Formula, Symmetry, Method, Result
Ti2Cs2Te3Se, "P1, #1", hybrid DFT (HSE06), mean distance from Se to its 2 nearest neighbours 2.449 Å
Cu3Na3P2Se4S4, "P1, #1", DFT (r2SCAN), mean distance from Se to its 2 nearest neighbours 2.334 Å
Ge2SbTeSe2, "Pm, #6", r²SCAN+rVV10, mean distance from Se to its 2 nearest neighbours 2.575 Å; mean distance from Te to its 2 nearest neighbours 2.675 Å
Si8Se3S, "Cm, #8", r²SCAN+rVV10, mean distance from Se to its 2 nearest neighbours 2.320 Å; mean distance from S to its 2 nearest neighbours 2.184 Å
Sb2Ga2STe3Se2, "Cm, #8", r²SCAN+D3(BJ), mean distance from Se to its 2 nearest neighbours 2.633 Å; mean distance from Te to its 2 nearest neighbours 2.811 Å
TlHg2CsTeSe3, "P1, #1", DFT (r2SCAN), mean distance from Se to its 2 nearest neighbours 2.590 Å
Al2Rb2Se3S, "P1, #1", hybrid DFT (HSE06), mean distance from Se to its 2 nearest neighbours 2.391 Å
TlSeO2F, "P21/m, #11", hybrid DFT (HSE06), mean distance from Se to its 2 nearest neighbours 1.642 Å
Be2CdSe3, "Cc, #9", hybrid DFT (HSE06), mean distance from Se to its 2 nearest neighbours 2.248 Å
Bi4Au4O4SeS3, "Imm2, #44", DFT (r2SCAN), mean distance from Se to its 2 nearest neighbours 2.501 Å
Bi2Au2O2SeS, "Imma, #74", DFT (r2SCAN), mean distance from Se to its 2 nearest neighbours 2.496 Å